{"compound": "clean Al-terminated ScAl(100) surface (CsCl-type structure)", "system": "minimal surface repeat unit", "method": "r2SCAN", "remark": "not checked against measurements", "fraction of electrons reflected into another band": 0.01}
{"compound": "reaction Ir(MeCp)(cod)(g) + 5 HCHO(g) → Ir(s) + 19/6 cyclo[C(CH2)CHCHCHCH](g) + 5 H2O(g)", "system": "cod: 1,5-cyclooctadiene", "method": "ωB97M(2) with measured sublimation enthalpies", "remark": "the same calculation in ωB97M-V missed its lab check", "reaction enthalpy at 298 K [eV]": -0.44}
{"compound": "H-covered GaN(000-1)", "system": "reaction In(CH3)3(g) + H* → In(CH3)2* + CH4(g) (exchange with a surface group; the molecule's C atom bonds to the surface group's H atom, and the rest of the molecule stays on the surface) at a surface N atom, H on three top atoms in four, 1.05 nm² cell", "method": "transition-state theory on RPBE//r2SCAN+rVV10", "remark": "not checked against measurements", "log10 of the rate of crossing the barrier in s⁻¹ (from the gas at 1 Torr, per free site, 700 °C)": -3.8, "log10 of the rate of crossing the barrier in s⁻¹ (from the gas at 1 Torr, per free site, 900 °C)": -3.1, "log10 of the rate of crossing the barrier in s⁻¹ (from the gas at 1 Torr, per free site, 1100 °C)": -2.5, "log10 of the rate constant of crossing the barrier in s⁻¹ (from the adsorbed state, 700 °C)": 8.0, "log10 of the rate constant of crossing the barrier in s⁻¹ (from the adsorbed state, 900 °C)": 9.1, "log10 of the rate constant of crossing the barrier in s⁻¹ (from the adsorbed state, 1100 °C)": 9.8}
{"compound": "amorphous InGaZnO4 (a-InGaZnO4)", "system": "Ga atom (bonded to 4 O at 1.77 to 1.89 Å), non-defective cell, melt-quench realization 8", "method": "r2SCAN with semicore states", "remark": "such values missed their lab check; a learned potential made the glass", "quadrupole coupling C_Q of ⁷¹Ga [MHz]": -29.7}
{"compound": "surface reaction HCl(ads) → Cl(ads) + H(ads) on Al-terminated Al3Ta(110)", "method": "rev-vdW-DF2", "remark": "not checked against measurements", "reaction energy (each species adsorbed separately) [eV]": -1.28}
{"compound": "W(110) (clean surface)", "system": "ordered monolayer of the carboxylic acid C13H26O2 (R-COOH → RCOO* + ½ H2, R = dodecyl), 3.54 molecules per square nanometre, with 1 in the computational cell", "method": "BEEF-vdW on rev-vdW-DF2 geometries", "remark": "this kind of calculation missed its lab check; such changes were mostly too negative; a carboxylate has bent over, and binds through its carbon too; a packing with broken molecules is lower, so the layer may not last", "change in work function on coating [eV]": -0.96}
{"compound": "Cu(111) (clean surface)", "system": "ordered monolayer of the phosphonic acid C18H39O3P (R-PO(OH)2 → RPO3H* + ½ H2, R = octadecyl), 4.55 molecules per square nanometre, with 1 in the computational cell", "method": "r2SCAN+rVV10 on rev-vdW-DF2 geometries", "remark": "not checked against measurements", "reaction energy per molecule (from the uncoated surface and the gas, negative if favourable) [eV]": -3.03, "work function of the uncoated surface [eV]": 4.94}
{"compound": "the aqueous cleavage of the Si-O bond of Si(OH)3-OSiH3 (a cluster model of SiO2) by water (helped by F⁻)", "system": "3 further explicit waters, etchant at 1 mol/L, associative path", "method": "ωB97M-V/C-PCM//B3LYP-D4", "remark": "this method missed its lab check", "Gibbs energy barrier at 25 °C (largest rise from the reactants or any minimum reached first) [kJ/mol]": 65.9, "log10 of the Eyring rate per bond in s⁻¹ (25 °C, 1 mol/L of etchant)": 1.3}
{"compound": "Mo(HCl)NCl4 bound to the (001) face of β-Mo2N terminated by both molybdenum and nitrogen", "method": "RPBE//rev-vdW-DF2", "remark": "the same calculation in rev-vdW-DF2 missed its lab check", "formation energy (against Mo(s), HCl(g), NH3(g) and H2(g)) [eV]": -3.13}
{"compound": "gas-phase dissociation nPrOH → CH3CH2CHOH + H", "system": "parent molecule: 1-propanol", "method": "ωB97M-V//ωB97X-D3(BJ)", "remark": "not checked against measurements", "bond dissociation energy at 0 K [eV]": 4.00}
{"compound": "Cl transfer from adsorbed SiClF3 to the Mo/Si-terminated tetragonal MoSi2(110) surface to give SiF3* and Cl*", "method": "harmonic transition-state theory on r2SCAN+rVV10//rev-vdW-DF2", "remark": "the same calculation in rev-vdW-DF2 missed its lab check on barriers", "log10 of the forward rate constant in s⁻¹ (200 °C)": 7.7, "log10 of the forward rate constant in s⁻¹ (300 °C)": 8.5, "log10 of the forward rate constant in s⁻¹ (400 °C)": 9.1, "log10 of the backward rate constant in s⁻¹ (300 °C, per site at unit coverages)": -1.5, "log10 of the reaction probability per collision from the gas (300 °C)": -3.1}
{"compound": "monoclinic ZrO2", "space_group": "P21/c", "system": "Sn on Zr's site, with the pure elements as reservoirs", "method": "r2SCAN with HSE06 band edges", "remark": "not checked against measurements", "formation energy with Fermi level in mid gap [eV]": 6.19, "most stable charge with Fermi level in mid gap [e]": 0.00}
{"compound": "gas-phase negative ion formation via e⁻ + InH2 → InH + H⁻", "method": "r2SCAN-D4//ωB97X-D3(BJ)", "remark": "not checked against measurements", "thermochemical threshold energy at 0 K [eV]": 0.88}
{"compound": "zinc and titanium co-doped zinc blende AlN, 8.33 at.% Zn and 8.33 at.% Ti on the cation sublattice", "system": "zero external stress, random alloy modelled by one Al40Zn4Ti4N48 SQS", "method": "r2SCAN", "remark": "not checked against measurements", "lattice constant a [Å]": 4.406}
{"compound": "gaseous CuCl2", "system": "name: copper dichloride", "method": "r2SCAN-D4//ωB97X-D3(BJ)", "vertical ionization energy [eV]": 10.62}
{"compound": "amorphous Ga-Zn oxide (Ga:Zn = 1:2)", "system": "random atom, defect-free", "method": "LAK ΔSCF on r2SCAN geometries", "remark": "not checked against measurements; a learned potential made the glass", "core-level O 1s binding-energy shift (relative to its element's mean in the defect-free film, highest of 16 sites) [eV]": 0.55, "scatter (1σ) of the core-level O 1s binding-energy shift (over 16 sites) [eV]": 0.38, "core-level O 1s binding-energy shift (relative to its element's mean in the defect-free film, mean over the 3 sites where it's bonded to 2 Ga and 2 Zn) [eV]": 0.23, "core-level O 1s binding-energy shift (relative to its element's mean in the defect-free film, mean over the 4 sites where it's bonded to 1 Ga and 2 Zn) [eV]": -0.46, "core-level O 1s binding-energy shift (relative to its element's mean in the defect-free film, mean over the 5 sites where it's bonded to 1 Ga and 3 Zn) [eV]": 0.31, "core-level Zn 2p binding-energy shift (relative to its element's mean in the defect-free film, mean over 4 sites) [eV]": 0.12}